Computed values

HfZrO4 (space group Pc), Al on Zr's site next to W on Hf's site, an ordered alloy, in its lowest form at each charge by hybrid DFT (HSE06) (remark: the supercell may bias an open shell's anisotropy; it may have changed its form; a charge isn't stable at this strain; not checked against measurements) => change in formation energy at +2% biaxial strain in the (001) plane (charge 0) 242 meV
tetragonal germanium dioxide, Ta substitutional on Ge, in its lowest form at each charge by hybrid DFT (HSE06) (remark: the supercell may bias an open shell's anisotropy; a charge isn't stable at this strain; not checked against measurements) => change in formation energy at +2% biaxial strain in the (001) plane (charge 0) -118 meV